DFT results

Formula  Space group  Case  Theory  Remark  Result
HfSnS4  P-3m1, No. 164  under biaxial strain of +1.5% in the (0001) plane, other dimensions fixed  HSE06+D3(BJ)  -  calculated band gap 1.93 eV
B2AsP  Cm, No. 8  -  hybrid DFT (HSE06)  -  mean distance from As to its 4 nearest neighbours 2.045 Å; mean distance from P to its 4 nearest neighbours 1.981 Å
ordered WGe0.25Si1.75  P4mm, No. 99  -  rev-vdW-DF2  -  volume 13.8 Å³/atom
Nb8Ni3Ru  C2/m, No. 12  -3% isotropic strain within the (001) plane  r2SCAN+SOC  -  calculated band gap 0.00 eV
Ca2MgTe3  Immm, No. 71  -  SevenNet-l3i5 (machine-learned potential)  -  volume 30.8 Å³/atom
MgCd2Se3  Cmc21  -  PET-OMAD-S (machine-learned potential)  without LO-TO splitting  highest zone-center phonon frequency 273 cm-1
ZrTe  P63mc  -  PET-OMAD-S (machine-learned potential)  -  energy relative to the P-6m2 structure 642.6 meV/atom
V4Cr  R-3m, No. 166  -  hybrid DFT (HSE06)  without LO-TO splitting  highest zone-center phonon frequency 289 cm-1
MgNi3S4  P-43m, No. 215  -  DFT-PBEsol  -  bulk modulus 54 GPa
Rb2PdH6  Fm-3m, No. 225  -  DFT-PBEsol  -  calculated smallest direct gap 3.426 eV
AlAsSiS  P3m1, No. 156  -  r2SCAN+D3(BJ)  -  mean electron effective mass 0.52 m_e
C11b Ti2Pd  -  -  optB86b-vdW  -  density of states within about 0.2 eV of the Fermi level 0.637 states/eV per atom; mean Fermi velocity 4.144 10⁵ m/s
orthorhombic PtSi  Pnma  -  rVV10  -  density of states within about 0.2 eV of the Fermi level 0.243 states/eV per atom
Ti2ZrZn  P4mm, No. 99  -  DFT-PBEsol  -  elastic constant C13 104.8 GPa; elastic constant C33 140.6 GPa; elastic constant C44 75.50 GPa; Drude plasma energy (mean over directions) 3.848 eV; Drude plasma energy (in the basal plane) 4.146 eV; Drude plasma energy (along c) 3.168 eV
In2GaAlSbAs3  P1  -  PET-OMat-S+D3(BJ) (machine-learned potential)  -  bulk modulus 57 GPa
LaBiRuAlO6  R3, No. 146  6 GPa  SevenNet-0 (machine-learned potential)  -  lowest optical phonon at the zone centre (negative if imaginary) 103.3 cm⁻¹